Calculated properties

Na2Mg2Al(PO4)3 [Iba2] was studied in r2SCAN meta-GGA, where its mass density equals 3.42 g/cc, its energy relative to competing phases equals 40 meV atom⁻¹ and its cohesion energy equals 5.39 eV/atom.
Co2Ni [Pnma] was studied in r2SCAN meta-GGA, where its mass density equals 9.24 g/cc, its energy relative to competing phases equals 13 meV atom⁻¹, its cohesion energy equals 4.68 eV/atom and its Fermi-level density of states equals 0.68 per eV per atom.
TcOs2Al3Ge2 [P4/mmm] was studied in r2SCAN meta-GGA, where its mass density equals 10.53 g/cc, its energy relative to competing phases equals 2 meV atom⁻¹, its cohesion energy equals 5.56 eV/atom and its Fermi-level density of states equals 0.10 per eV per atom.
Ca2VO4 [Pbam] was studied in r2SCAN+U, where its mass density equals 3.89 g/cc and its energy relative to competing phases equals 24 meV atom⁻¹.
CsNa2Sn2Cl7 [Fmm2] was studied in r2SCAN meta-GGA, where its mass density equals 3.02 g/cc, its energy relative to competing phases equals 29 meV atom⁻¹ and its cohesion energy equals 3.19 eV/atom.
Within r2SCAN+D4, HfTeO4 [Pca21] is found to have a mass density of 8.01 g/cc and an energy relative to competing phases of 60 meV atom⁻¹.
NaZnMoO4(OH) [Pnma] was studied in r2SCAN+rVV10, where its mass density equals 4.06 g/cc, its energy relative to competing phases equals -1 meV atom⁻¹ and its cohesion energy equals 4.74 eV/atom. In experiments on it, the density is 3.965 g/cm³ (single crystal, calculated from lattice parameters, X-ray).
Sr3V3Mo4S14F3 [P-6] was studied in r2SCAN meta-GGA, where its mass density equals 4.12 g/cc, its energy relative to competing phases equals 87 meV atom⁻¹ and its cohesion energy equals 4.84 eV/atom.
Within r2SCAN+rVV10, L12 La3In [Pm-3m] is found to have a mass density of 6.90 g/cc, an energy relative to competing phases of 5 meV atom⁻¹, a cohesion energy of 4.23 eV/atom and a Fermi-level density of states of 1.31 per eV per atom.
Ti4ZnSi2B4 [Cmmm] was studied in r2SCAN meta-GGA, where its mass density equals 4.74 g/cc, its energy relative to competing phases equals 227 meV atom⁻¹, its cohesion energy equals 5.61 eV/atom and its Fermi-level density of states equals 0.41 per eV per atom.
Within r2SCAN meta-GGA, Cu2HgSnSe2S2 [C2] is found to have a mass density of 6.05 g/cc, an energy relative to competing phases of 20 meV atom⁻¹, a cohesion energy of 3.17 eV/atom and a Fermi-level density of states of 0.01 per eV per atom.
Within r2SCAN meta-GGA, PbMgS2 [R-3m] is found to have a mass density of 5.58 g/cc, an energy relative to competing phases of 68 meV atom⁻¹ and a cohesion energy of 3.70 eV/atom.
Within r2SCAN meta-GGA, 10H-zinc(II) sulfide is found to have a mass density of 4.13 g/cc, an energy relative to competing phases of -599 meV atom⁻¹ and a cohesion energy of 3.19 eV/atom. Experiment gives ZnS (phase not stated) a cohesive energy of 602 kJ/mol (heats of formation). Experiment gives ZnS (wurtzite, P63mc) a density of 4 g/cm³ (293 to 298 K).
K2NiO2 [Immm] was studied in r2SCAN+U, where its mass density equals 3.85 g/cc and its energy relative to competing phases equals 29 meV atom⁻¹.
BaIr3Al4 [P4/mmm] was studied in SCAN, where its mass density equals 9.25 g/cc and its Fermi-level density of states equals 0.46 per eV per atom.
Ca3In2O4 [P-3m1] was studied in r2SCAN meta-GGA, where its mass density equals 4.64 g/cc, its energy relative to competing phases equals 109 meV atom⁻¹ and its cohesion energy equals 4.88 eV/atom.
Nb6NiIn [Pm-3] was studied in r2SCAN meta-GGA, where its mass density equals 8.67 g/cc, its energy relative to competing phases equals 91 meV atom⁻¹, its cohesion energy equals 5.72 eV/atom and its Fermi-level density of states equals 1.08 per eV per atom.
Within GGA-PBEsol, Mo3N4 [Pnnm] is found to have a mass density of 7.69 g/cc, an energy relative to competing phases of 31 meV atom⁻¹ and a Fermi-level density of states of 0.11 per eV per atom.
Cs7NaPb8 [Pa-3] was studied in r2SCAN+rVV10, where its mass density equals 5.60 g/cc, its energy relative to competing phases equals 8 meV atom⁻¹ and its cohesion energy equals 2.35 eV/atom.
Within r2SCAN+rVV10, cadmium diarsenide [P41212] is found to have a mass density of 5.38 g/cc, an energy relative to competing phases of 22 meV atom⁻¹ and a cohesion energy of 2.59 eV/atom. In experiments on CdAs2 (I4122), the density is 5.8 g/cm³ (directly measured).
Li3Ca2N2 [R-3m] was studied in r2SCAN meta-GGA, where its mass density equals 1.87 g/cc, its energy relative to competing phases equals 83 meV atom⁻¹, its cohesion energy equals 3.22 eV/atom and its Fermi-level density of states equals 0.12 per eV per atom.
Within r2SCAN meta-GGA, TiNb2 [Fmmm] is found to have a mass density of 7.28 g/cc, an energy relative to competing phases of 23 meV atom⁻¹, a cohesion energy of 5.80 eV/atom and a Fermi-level density of states of 1.25 per eV per atom.
Within r2SCAN+rVV10, NbPo3 [Cmcm] is found to have a mass density of 10.16 g/cc, an energy relative to competing phases of 8 meV atom⁻¹, a cohesion energy of 3.73 eV/atom and a Fermi-level density of states of 0.53 per eV per atom.
Within r2SCAN meta-GGA, nacaphite (Na2Ca(PO4)F) is found to have a mass density of 2.91 g/cc, an energy relative to competing phases of -4 meV atom⁻¹ and a cohesion energy of 5.11 eV/atom. As measured, it has a density of 2.85 g/cm³ (nacaphite).